Simulation summary

tetragonal Ru3MoV2 (P4/mmm, #123), neutral Mo vacancy (Vac_Mo), 24-atom cell, from the pure elements by r2SCAN+SOC -> formation energy 2.1 eV
trigonal ordered SnS1.2Se0.8 (P-3m1, #164), neutral S vacancy (V_S) (site 1 of 3), 45-atom cell, from the pure elements by r2SCAN-L (remark: doubtful: it includes the strain energy of another functional's geometry) -> formation energy 1.4 eV